First-principles data

Task: estimate the r²SCAN result for a 2D slab of SnSb2Te4 (biaxial strain ε∥ = +1.5%).
Answer: average nearest-neighbour interatomic distance 3.082 Å, height difference Δz between the highest and lowest atoms 10.94 Å, minimum distance from Sb to its nearest neighbors 3.021 Å and distance from Sb to its farthest first-shell neighbor 3.217 Å

Task: estimate the GGA-PBEsol result for VNiGeSi (space group Pm, #6).
Answer: enthalpy of formation -0.27 eV/atom

Q: What does GGA-PBE give for intermetallic Fe5CoNi4 (space group C2/m, #12)?
A: The minimum distance from Co to its nearest neighbors is 2.502 Å and the distance from Co to its farthest first-shell neighbor is 2.551 Å.

Q: What does GGA-PBE give for wurtzite SnC (space group P63mc) (+1.5% biaxial strain in the (0001) plane, other dimensions held) (remark: doubtful)?
A: The static dielectric constant is 15.2.

Q: What does revPBE give for NaPt3Al (space group P6/mmm) (+2% uniaxial strain along [0001])?
A: The density of states within about 0.2 eV of the Fermi energy is 0.333 states/eV per atom.

Q: What does PBE+D3(BJ) give for ZrMoPCl (space group Pmm2, #25)?
A: The volume is 16.8 Å³/atom.

Task: estimate the r2SCAN+D3(BJ) result for ordered W0.5Mo0.5S2 (space group Cm, #8) (under biaxial strain of -3.6% in the (100) plane, other dimensions fixed).
Answer: average nearest-neighbour interatomic distance 2.376 Å, minimum distance from Mo to its nearest neighbors 2.373 Å and distance from Mo to its farthest first-shell neighbor 2.382 Å

Task: estimate the r2SCAN+rVV10 result for intermetallic Ti2ZnSn (space group Pmmm, #47).
Answer: volume 16.9 Å³/atom

Q: What does MACE-MPA-0 (machine-learned potential) give for Li2RhAlO4 (lithium rhodium aluminum oxide) (space group P-3m1, #164)?
A: The volume is 11.3 Å³/atom.

Q: What does GGA-PBEsol give for intermetallic Au2In6Sn (space group P-3m1, #164) (under biaxial strain of +2.4% in the (0001) plane, other dimensions fixed)?
A: The average of the two in-plane principal stresses (tension taken as positive) is 2.726 GPa.

Q: What does GGA-PBEsol give for Tl2MoO6 (thallium molybdenum oxide) (space group P-31m, #162) (remark: without LO-TO splitting)?
A: The highest-frequency Γ mode without LO–TO splitting is 750 cm^-1.

Task: estimate the PBE+U result for Eu2Ir4AlSi4 (space group Cmcm).
Answer: enthalpy of formation -0.83 eV/atom

Task: estimate the PBE+U result for Ba2CuMnF9 (barium copper manganese fluoride) (space group P21, #4).
Answer: total magnetic moment per atom 0.23 μB/atom

Task: estimate the GGA-PBE result for ordered Si0.5Sn0.5 (space group P3m1, #156) (+2% (11-20) biaxial strain).
Answer: volume 28.8 Å³/atom

Q: What does GGA-PBEsol give for Cs3ZnCl5 (cesium zinc chloride) (space group I4/mcm, #140) (uniaxially strained by +1.5% along [110])?
A: The electron band mass is 0.42 mₑ.

Task: estimate the GGA-PBEsol result for KCaHfNbO6 (space group F-43m, #216).
Answer: electron band mass 0.48 mₑ